Computed values

[r2SCAN with HSE06 band edges] Y3Al5O12 garnet, B substitutional on Al, substitutional on Wyckoff site 24d with 4 oxygen atoms around it at a mean 1.77 Å, each species in equilibrium with its pure element (remark: not checked against measurements): formation energy with the Fermi level at midgap = 2.46 eV, stable charge state q at midgap E_F = 0.00 e
[rev-vdW-DF2//r2SCAN+rVV10] Si(110) surface with each topmost Si atom bonded to one H atom, etch step (*Si)(*SiH)2SiH + HF(g) + H2O(g) → (*Si)(*SiH)2SiF + H2(g) + H2O(g) (HF replacing H, with H2O as the proton's relay), 1.25 nm² slab model (remark: not checked against measurements): energy of co-adsorption of both molecules prior to reaction (exothermic negative) = -0.65 eV, E_rxn (non-interacting products minus non-interacting reactants) = -0.98 eV, reaction energy ΔE_r (free reactants to adsorbed products, desorption excluded) = -1.26 eV, ΔE_des for removal of both gas-phase products = 0.28 eV
[optB88-vdW//rev-vdW-DF2] SiCl3I on the Si-terminated C49-TiSi2(021) surface (a < c < b) (remark: the same calculation in rev-vdW-DF2 missed its lab check on binding energies): adsorption free energy in the harmonic approximation at 200 °C and 10 Pa = 0.73 eV, adsorption free energy in the harmonic approximation at 300 °C and 10 Pa = 0.99 eV, adsorption free energy in the harmonic approximation at 400 °C and 10 Pa = 1.24 eV
[r2SCAN] Si3N4 (space group P6_3/m), β-Si3N4 type, pure shear stress on the (01-10) plane in the [2-1-10] direction: ε_⊥ (normal to the slip plane) at shear strain γ = 19.2% = 0.1 %, ε_⊥ (normal to the slip plane) at shear strain γ = 20.1% = -0.1 %